Simulation summary

harmonic transition-state theory on RPBE//rev-vdW-DF2 run on bond-breaking step CH3OH* → CH2OH* + hydrogen adatom on ruthenium (0001) with a preadsorbed CH2CHCH2 density of 2.9 nm⁻², periodic surface cell of 1.02 square nanometres (remark: any barrier to entering the layer is left out) finished: log10 of the reaction probability per collision from the gas (300 °C, if the layer doesn't block it) = -15.2
HSE06 on r2SCAN geometries run on amorphous indium-gallium oxide (2:1 In:Ga), H on metal at an O vacancy holding one H (charge -1; with two electrons trapped on metals) (remark: such values missed their lab check, which had only other elements; a learned potential made the glass; most sites may ionize in a larger cell; some sites aren't minima in HSE06; some sites include a lasting rearrangement of the glass; most sites are probably less stable than at charge +1) finished: size of the quadrupole coupling C_Q of ²H (mean over 23 sites) = 0.066 MHz, size of the quadrupole coupling C_Q of ²H (lowest of 23 sites) = 0.033 MHz, size of the quadrupole coupling C_Q of ²H (highest of 23 sites) = 0.098 MHz, scatter (1σ) of the size of the quadrupole coupling C_Q of ²H (over 23 sites) = 0.019 MHz, size of the quadrupole coupling C_Q of ²H (mean over the 8 sites where it's bonded to 2 In) = 0.056 MHz, size of the quadrupole coupling C_Q of ²H (mean over the 11 sites where it's bonded to 1 In and 1 Ga) = 0.077 MHz
PBEsol at r2SCAN's lattice run on hexagonal La2O3 (space group P-3m1), Si on La's site, charge +1, nearly C3v symmetry, local vibrational mode: the 3rd highest of 3, mainly a stretch of O-Si (remark: its lab check passed, but had no case like this) finished: harmonic wavenumber = 751 cm-1
r2SCAN-D4/SMD//B3LYP-D4 run on the aqueous cleavage of the Si-N bond of Si(OPO(OH)2)(OH)2-NHSiH3 (a cluster model of nitride in phosphoric acid) by H2F3⁻, 3 further explicit waters, etchant at 1 mol/L, associative path (remark: this method missed its lab check) finished: Gibbs energy of the reactant complex relative to the separated reactants (25 °C) = -34.2 kJ/mol, Gibbs energy of the first transition state relative to the separated reactants (Si-F forms and H transfer, 25 °C) = -11.6 kJ/mol, Gibbs energy of the intermediate relative to the separated reactants (adduct, 25 °C) = -59.9 kJ/mol, Gibbs energy of the second transition state relative to the separated reactants (Si-N breaks, 25 °C) = -58.3 kJ/mol, Gibbs energy of the product complex relative to the separated reactants (25 °C) = -104.0 kJ/mol
DFT (r2SCAN) run on Zn at the coincidence interface of Rh(111) with N-terminated TiN(111), one solute atom per 1.00 nm², matched at 16:13 surface cells, rotated by 13.9°, TiN strained by -0.4% and -0.4% (remark: not checked against measurements; an idealized interface, with no sites tried inside the TiN; the host has moments that may be an artifact) finished: free-surface segregation energy from a substitutional site in bulk Rh (negative if bound) (solute on the TiN fracture surface) = 0.03 eV
PBEsol ΔSCF on HSE06 geometries run on o-phase Hf0.5Zr0.5O2(100) on an amorphous SiO2 layer, O atom (bonded to 1 Si at 1.61 Å, 1 Zr at 2.16 Å and 1 Hf at 2.60 Å; 3.0 Å from the defect's centre; 0.3 Å into the amorphous SiO2 from the interface) at an O vacancy with added Cl (charge -1; 0.6 Å into the orthorhombic Hf0.5Zr0.5O2 from the interface) in a stack (remark: atoms' shifts narrowly missed their lab check; one small model of the interface; the alloy is an ordered stand-in; includes this model's interface dipole) finished: core-level O 1s binding-energy shift (relative to the mean line inside the orthorhombic Hf0.5Zr0.5O2 without the defect) = 0.18 eV, initial-state part of the O 1s shift (relative to the mean line inside the orthorhombic Hf0.5Zr0.5O2 without the defect) = -0.43 eV, final-state (screening) part of the O 1s shift (relative to the mean line inside the orthorhombic Hf0.5Zr0.5O2 without the defect) = 0.61 eV
hybrid DFT (HSE06) run on 4H-SiC, Ti incorporated on the Si sublattice next to Sc incorporated on the Si sublattice, 4H polytype, charge 0, spin 1/2, on the quasi-cubic site of Si and the quasi-cubic site of Si, about C1 symmetry, nucleus: C with 4 Si at 1.90 to 1.93 Å, 3.19 Å from the atom with the most spin finished: isotropic ¹³C hyperfine coupling a = 5.24 MHz, axial ¹³C hyperfine coupling b (A∥ = a + 2b) = 3.25 MHz, net spin on the atom (in its Voronoi cell) = 0.028 electrons, net s spin on the atom (in its PAW sphere) = 0.001 electrons, net p spin on the atom (in its PAW sphere) = 0.017 electrons
r2SCAN+rVV10 run on SiO2(0001) (α-quartz, bare, siloxane termination), reaction WF6 → WF5* + F* (dissociative adsorption), computational cell spanning 1.44 nm^2 (remark: not checked against measurements; another bond may react more easily; may be largely strain) finished: reaction energy (from the separated reactants to the product) = 2.19 eV
PBE0-D3(BJ)/SMD//B3LYP-D4 run on the aqueous oxidation of the Si-H bond of Si(SiH3)(OH)2-H (a cluster model of silicon) by H2O2 with HF, 3 further explicit waters, etchant at 1 mol/L, its parts already together, multistep oxidation (remark: this method missed its lab check; the change with temperature is unreliable) finished: log10 of the Eyring rate per bond in s⁻¹ (80 °C, 1 mol/L of preassociated etchant) = -1.8
HSE06-D3//r2SCAN+rVV10 run on CF4(ads) on bare monoclinic-phase HfO2(001), undissociated, 0.95 molecules/nm² (remark: not checked against measurements; the surface is metastable, as it has a lower form) finished: adsorption energy (negative if bound) = -0.25 eV
TASK run on Ga vacancy near the Si3N4 interface on both polar faces of Al0.25Ga0.75N, depth 0.7 Å into Al0.25Ga0.75N from interface 1 (metal-face Al0.25Ga0.75N(0001)/Si3N4 interface), bonded to 4 N (remark: one site in one model; a metastable level in HSE06; the same calculation in HSE06 missed its lab check) finished: transition level above valence band of Al0.25Ga0.75N (0/-1) = 1.13 eV
LC-ωPBE-D3(BJ)/SMD//B3LYP-D4 run on Zr-O bond breaking by HF(aq) in ZrO2 modeled as a Zr(OH)3-OZr(OH)3 cluster, extra explicit H2O: 6, etchant: 1 mol/L, path: alternative to lowest found, mechanism: metal binds incoming group first (remark: this method missed its lab check; the vibrations don't confirm a saddle; the metal has fewer neighbors than in many solids, so may react far more easily than its film; the metal may hold too few waters; ωB97M-V's barriers on metals are below measured ones; forms with a further bridge, which can be much lower, were left out) finished: Gibbs energy barrier at 25 °C (largest rise from the reactants or any minimum reached first) = 46.3 kJ/mol
BEEF-vdW on rev-vdW-DF2 geometries run on hydroxylated α-Al2O3(0001) surface with 15.3 bridging OH groups per nm², ordered monolayer of the silanetriol C11H24O3Si (O-H* + R-Si(OH)3 → O-Si(OH)2R* + H2O, R = undec-10-enyl) (remark: this kind of calculation missed its lab check; the silanes aren't cross-linked) finished: packing density with the lowest energy per molecule (out of 3.41 and 5.11) = 3.41 molecules/nm²
r2SCAN on HSE06 geometries run on GaAs, Cr incorporated on the Ga sublattice, charge -1, spin 2, about Cs symmetry, nucleus: As with 3 Ga at 2.41 to 2.44 Å and 1 Cr at 2.48 Å, 2.48 Å from the atom with the most spin finished: quadrupole coupling eQVzz/h of ⁷⁵As = -72.6 MHz, net spin on the atom (in its Voronoi cell) = -0.067 electrons
rev-vdW-DF2 run on β-Si3N4(0001) (NH2: 6.0 nm⁻², NH: 6.0 nm⁻²), band of the Si-N stretch of NH bonded to Hf and Si (one mode per cell) at the reacting site after the step N-H* + Hf(NEtMe)4 → N-Hf(NEtMe)3* + HNEtMe, slab model with a cell area of 1.5 nm² (remark: such values missed their lab check in r2SCAN+rVV10; the product may have lower forms) finished: harmonic wavenumber = 861 cm-1
ωB97M-V/C-PCM//B3LYP-D4 run on acid hydrolysis of the Si–O bond in the SiO2 cluster model Si(OH)3-OSi(OH)2F by aqueous H3O⁺, 3 additional explicit water molecules, 1 M etchant, associative mechanism (remark: this method missed its lab check; probably too high, as the hydronium must stay beside the bond) finished: Gibbs energy of the reactant complex relative to the separated reactants (25 °C) = 38.3 kJ/mol, Gibbs energy of the first transition state relative to the separated reactants (Si-O forms and H transfer, 25 °C) = 61.2 kJ/mol, Gibbs energy of the first intermediate relative to the separated reactants (adduct, 25 °C) = 59.4 kJ/mol, Gibbs energy of the second transition state relative to the separated reactants (2 H transfers, 25 °C) = 86.3 kJ/mol, Gibbs energy of the second intermediate relative to the separated reactants (adduct, 25 °C) = 83.8 kJ/mol, Gibbs energy of the product complex relative to the separated reactants (25 °C) = 55.2 kJ/mol
ωB97M-V//r2SCAN+rVV10 run on fluorinated (111)-oriented slab of bixbyite Y2O3 with 3.1 × 10¹⁴ fluorine atoms per cm², reaction Y* + F* + HI(g) → YI* + HF(g) at a top Y atom (originally bonded to 3 O and 3 F), in-plane supercell area: 1.94 nm2 (remark: not checked against measurements; a state may be metastable) finished: reaction energy of the ligand's uptake = 0.04 eV
RPBE run on orthorhombic PdSi (space group Pnma, No. 62), Si vacancy defect next to a C interstitial (remark: not checked against measurements; a lower pair with a displaced host atom isn't counted; only metastable, as the same atoms are lower as a pair) finished: formation energy relative to that of C's most stable site (extreme Pd-rich limit, where a native defect costs no energy) = 0.21 eV, formation energy relative to that of C's most stable site (extreme Si-rich limit, where a native defect costs no energy) = 2.90 eV, formation energy relative to that of C's most stable site (chemical potentials midway between their two extremes) = 1.56 eV
HSE06 + transition-state theory with r2SCAN prefactors run on H_i defect in amorphous In-Ga-Zn oxide, cation ratio In:Ga:Zn = 1:1:4, 156-atom cell, configuration 1 (remark: a learned potential made the glass; the activation energy is too high, to judge by measurements) finished: log10 of the defect's diffusivity in cm²/s (charge +1, at 100 °C) = -15.4, log10 of the defect's diffusivity in cm²/s (charge +1, at 200 °C) = -12.5, log10 of the defect's diffusivity in cm²/s (charge +1, at 300 °C) = -10.5
HSE06 on r2SCAN geometries run on ZnTe (F-43m) at 6.25% As occupancy of the Te site (1.1×10²¹ As atoms per cm³), without spin-orbit coupling, r2SCAN+rVV10 cell size and shape kept as before doping, periodically spaced neutral dopants (remark: not checked against measurements) finished: Fermi level below the valence band edge (undoped host with as many holes in jellium) = 0.260 eV
RPBE on r2SCAN geometries run on substitutional phosphorus on an tungsten site in a-W2C, average over sites (remark: not checked against measurements; a learned potential made the glass; some hops end in hardly any well; only 2 sites gave a value; sites were chosen for an easy hop of the host's atom) finished: barrier to hop into a neighbouring W vacancy = 0.76 eV, activation energy of the vacancy hop relative to W's own (barrier difference less binding) = 0.75 eV
hybrid DFT (HSE06) run on c-In2O3, N incorporated on the O sublattice next to Mo incorporated on the In sublattice, energetically preferred configuration in each charge state (remark: not checked against measurements) finished: change in formation energy at a hydrostatic volume change of -1.5% (charge +2, Fermi level at the valence band top) = -26 meV, change in formation energy at a hydrostatic volume change of +1.5% (charge +2, Fermi level at the valence band top) = 21 meV, change in formation energy at -2% biaxial strain in the (001) plane in the most favourable orientation (charge +2, Fermi level at the valence band top) = 4 meV, change in formation energy at +2% biaxial strain in the (001) plane in the most favourable orientation (charge +2, Fermi level at the valence band top) = 32 meV, change in formation energy at -1% strain under uniaxial stress along [110] in the most favourable orientation (charge +2, Fermi level at the valence band top) = -19 meV, change in formation energy at +1% strain under uniaxial stress along [110] in the most favourable orientation (charge +2, Fermi level at the valence band top) = -26 meV
DD-r2SCAN run on HfZrO4 (space group Pc), Mg on Hf's site next to Ti on Hf's site, an ordered alloy, in its lowest form at each charge (remark: not checked against measurements) finished: relaxation volume (charge -2, Fermi level at the valence band top) = -0.9 Å³, relaxation volume (charge -2, Fermi level at the conduction band bottom) = -5.2 Å³, slope of the formation energy with tensile biaxial strain in the (001) plane (charge -2, Fermi level at the valence band top) = 42 meV/%, slope of the formation energy with tensile strain under uniaxial stress along [100] (charge -2, Fermi level at the valence band top) = 34 meV/%
DFT (r2SCAN) run on Σ3 (111)[1-10] symmetric tilt grain-boundary diffusion of the substitutional S–vacancy pair, vacancy on Ir sites, in CsCl-type IrAl (remark: not checked against measurements; a path might leave an antisite behind; a lower path may exist) finished: migration barrier (along [1-10]) = 2.05 eV, migration barrier (along [11-2]) = 2.05 eV, migration barrier in the easiest direction minus the bulk's = -2.60 eV, migration barrier in the easiest direction minus the bulk's, plus the segregation energy = -4.34 eV
rev-vdW-DF2//r2SCAN+rVV10 run on fluorine-terminated rutile SnO2(110) at 9.3 F nm⁻², reaction Sn(Me2amd)3* + F* → Sn vacancy + SnF(Me2amd)3(g) (Me2amd = N,N'-dimethylacetamidinate) at a top Sn atom (originally bonded to 5 O and 1 F), in-plane supercell area: 1.29 nm2 (remark: not checked against measurements; a state may be metastable; crowded by its periodic images; sensitive to the slab's thickness) finished: desorption energy of the etch product = 2.86 eV
hybrid DFT (HSE06) run on interstitial H atom near the interface of Al2SiO5 with GaN(0001), depth 0.3 Å in GaN from interface 2 (N-polar (000-1) GaN/Al2SiO5), q = +1: bonded to 1 N, q = -1: bonded to 1 Si (remark: one site in one model; this method missed its lab check; includes rebonding) finished: mass-weighted displacement ΔQ between the charge states (+1/-1) = 8.4 amu^½ Å
rev-vdW-DF2 run on COOH coadsorbed with acac on Ir(211) (acac preadsorbed at 1.6 nm⁻²), 1.82 nm² cell, acac: acetylacetonate (remark: the layer has a lower arrangement that the search missed; the search may have missed a lower arrangement of the layer) finished: net Bader charge on the adsorbate = -0.31 e, work function change on adsorption = 0.07 eV, highest harmonic wavenumber of the adsorbate = 3525 cm-1
r2SCAN+rVV10 run on cubic zinc-blende AlN with 12.5% of the cations substituted by Sr and 12.5% by Sn, σ = 0, single SQS configuration, Al36Sr6Sn6N48 (remark: not checked against measurements) finished: lattice constant a = 4.574 Å
LAK on r2SCAN geometries run on amorphous indium-gallium oxide (3:1 In:Ga), In atom (bonded to 5 O; 3.91 Å from the defect) at interstitial H (charge +1; as a hydroxyl; nearest metals In at 2.4 Å, In at 2.6 Å, In at 2.6 Å, In at 2.8 Å and In at 2.9 Å) (remark: such values missed their lab check, which had only other elements; a learned potential made the glass) finished: quadrupole coupling C_Q of ¹¹⁵In = 258 MHz
DFT (r2SCAN) run on BAs (F-43m) at 6.25% O occupancy of the As site (2.3×10²¹ O atoms per cm³), periodic doping, neutral dopants in a C_2v configuration, cell held at the pristine r2SCAN size and shape, no spin-orbit interaction (remark: not checked against measurements; one dopant per cell can't show mixed charge states) finished: number of free carriers per dopant in the host's bands = 0.00
ωB97M-V/SMD//B3LYP-D4 run on the aqueous oxidation of the Ge-Sn bond of Ge(OH)3-SnH3 (a cluster model of GeSn) by peracetic acid, 3 further explicit waters, etchant at 1 mol/L, multistep oxidation (remark: this method missed its lab check) finished: gas-phase electronic part of the Gibbs energy barrier at 25 °C = -9.6 kJ/mol, zero-point part of the Gibbs energy barrier at 25 °C = 4.7 kJ/mol, thermal enthalpy part of the Gibbs energy barrier at 25 °C = -2.3 kJ/mol, entropic (-TΔS) part of the Gibbs energy barrier at 25 °C = 61.2 kJ/mol
r2SCAN-D4/SMD//B3LYP-D4 run on aqueous cleavage of the Si-O bond of Si(OH)3-OB(OH)3⁻ (a cluster model of borosilicate glass) by OH⁻ with N(CH3)4⁺, explicit solvation by 3 extra waters, 1 molar etchant in preassociated form, associative channel (remark: this method missed its lab check) finished: Gibbs energy of the reactant complex relative to the separated reactants (25 °C) = -18.8 kJ/mol, Gibbs energy of the first transition state relative to the separated reactants (Si-O forms and H transfer, 25 °C) = 49.9 kJ/mol, Gibbs energy of the intermediate relative to the separated reactants (adduct, 25 °C) = 30.9 kJ/mol, Gibbs energy of the second transition state relative to the separated reactants (Si-O breaks and H transfer, 25 °C) = 37.1 kJ/mol, Gibbs energy of the product complex relative to the separated reactants (25 °C) = -13.1 kJ/mol